Crystal  Space group  Method  Result
Bi2Te2S  P21/m  r2SCAN+rVV10  m_e* 0.14 mₑ
Ti3Ir4In  P4/mmm  r2SCAN  Bader volume averaged over Ti sites 8.9 Å³; Bader volume averaged over Ir sites 20.4 Å³; Bader volume averaged over In sites 14.1 Å³
MgAgBaCl6  C2  HSE06  computed band gap 1.51 eV
RuMgY  P-62m  r2SCAN  bulk modulus 87 GPa
ThAg2F6  Immm  r2SCAN with spin–orbit coupling  VB spin splitting 0.00 meV; spin-splitting parameter α of the valence band 0.00 eV Å; spin splitting Δ_CB 0.00 meV; spin-splitting parameter α of the conduction band 0.00 eV Å
LuAlO3  Pnma  r2SCAN  Bader volume averaged over Lu sites 11.2 Å³; Bader volume averaged over Al sites 3.1 Å³; Bader volume averaged over O sites 11.8 Å³
Bi3InPt4Ba2  P-4m2  r2SCAN+rVV10  Ba 5d projected DOS at the Fermi level (states/eV per Ba atom) 0.60; Pt 5d projected DOS at the Fermi level (states/eV per Pt atom) 0.39; In 5s projected DOS at the Fermi level (states/eV per In atom) 0.076; In 5p projected DOS at the Fermi level (states/eV per In atom) 0.64; Bi 6s projected DOS at the Fermi level (states/eV per Bi atom) 0.054; Bi 6p projected DOS at the Fermi level (states/eV per Bi atom) 0.52
ordered CaSe0.75S0.25  P4/mmm  r2SCAN+rVV10  Ca–S nearest-neighbor distance 2.86 Å; Ca–Se nearest-neighbor distance 2.90 Å
Au2Sc6ON  Fm-3m  r2SCAN  imaginary part of the interband dielectric function at 0.5 eV 33; imaginary part of the interband dielectric function at 0.75 eV 16; imaginary part of the interband dielectric function at 1 eV 15; imaginary part of the interband dielectric function at 1.25 eV 14; imaginary part of the interband dielectric function at 1.5 eV 14; imaginary part of the interband dielectric function at 2 eV 19
Rb3B12H12Cl  R-3m  r2SCAN  B–H nearest-neighbor distance 1.19 Å; Rb–H nearest-neighbor distance 2.94 Å; H–Cl nearest-neighbor distance 3.26 Å
Y8GeAs4S3  R-3m  r2SCAN  imaginary part of the interband dielectric function at 0.5 eV 7.8; imaginary part of the interband dielectric function at 0.75 eV 2.5; imaginary part of the interband dielectric function at 1 eV 2.0; imaginary part of the interband dielectric function at 1.25 eV 5.0; imaginary part of the interband dielectric function at 1.5 eV 6.8; imaginary part of the interband dielectric function at 2 eV 6.0
Mn2Sb3O6Cl  P2/c  r2SCAN+U+rVV10  mean Bader charge on manganese atoms 1.53 e; mean Bader charge on antimony atoms 1.91 e; mean Bader charge on oxygen atoms -1.33 e; mean Bader charge on chlorine atoms -0.79 e